crystal  symmetry  theory  result
MnFe  Pmmn  DFT (r2SCAN)  modulus of rigidity (G) 81.4 GPa; modulus of elasticity 199 GPa; transverse contraction ratio 0.22; ρ 7.32 g/cm3; B 120 GPa; universal anisotropy index (5G_V/G_R + K_V/K_R − 6) 1.8
Cs3Sc2PaSe6  C2/m  r2SCAN+rVV10  V/N 30 A^3/atom
MnSb2F12  P-1  r2SCAN+U+rVV10  modulus of rigidity (G) 15.2 GPa; modulus of elasticity 38.0 GPa; transverse contraction ratio 0.25; ρ 4.38 g/cm3; B 24.8 GPa; universal anisotropy index (5G_V/G_R + K_V/K_R − 6) 0.67
Ta2Nb5W  I4/mmm  DFT (r2SCAN)  interband imaginary permittivity ε″ at 3 eV 20; interband imaginary permittivity ε″ at 5 eV 24
BaSrAu2Sb2  P-3m1  hybrid DFT (HSE06)  computed E_g^SOC 0.00 eV
Sr6Ag5In  Immm  DFT (r2SCAN)  interband imaginary permittivity ε″ at 0.5 eV 79; interband imaginary permittivity ε″ at 0.75 eV 33; interband imaginary permittivity ε″ at 1 eV 14; interband imaginary permittivity ε″ at 1.25 eV 9.1; interband imaginary permittivity ε″ at 1.5 eV 5.4; interband imaginary permittivity ε″ at 2 eV 5.8
Sc3CoSi3  C2/m  DFT (r2SCAN)  V/N 17 A^3/atom
Ba2Au6GaSi  Fm-3m  DFT (r2SCAN)  ħω_p (intraband, unscreened) 4.77 eV; lowest plasmon energy 10.63 eV; −Re(ε)/Im(ε) at a wavelength of 633 nm 0.55; solar energy absorption of an opaque layer 39 %; fraction of daylight transmitted by a 10-nm-thick film 58 %; mean imaginary dielectric constant ε₂ due to interband transitions at wavelengths of 800 to 2500 nm 31
YNiRh2Ga4  R-3m  DFT (r2SCAN)  nearest-neighbour Ni–Ga distance 2.52 angstrom; nearest-neighbour Rh–Ga distance 2.53 angstrom; nearest-neighbour Y–Ga distance 2.97 angstrom
MgWRu2  Fm-3m  DFT (r2SCAN)  interband imaginary permittivity ε″ at 0.5 eV 16; interband imaginary permittivity ε″ at 0.75 eV 26; interband imaginary permittivity ε″ at 1 eV 28; interband imaginary permittivity ε″ at 1.25 eV 25; interband imaginary permittivity ε″ at 1.5 eV 29; interband imaginary permittivity ε″ at 2 eV 34
LiMnPaS4  Imma  DFT (r2SCAN)  AFM ordering temperature (T_N) 37 K; T_MFA 51 K; Curie–Weiss θ -67 K; total magnon bandwidth W_mag 5.5 meV; maximum spin wave speed c_max 3.7 km s⁻¹; smallest spin wave velocity 2.9 km s⁻¹
Sc3As  I-4  DFT (r2SCAN)  V/N 21 A^3/atom